DFT-r2SCAN run on LaNiP (#194) finished: L* (CIELAB colour) = 71, a* = -2, b* value = 2, CIELAB chroma C* = 2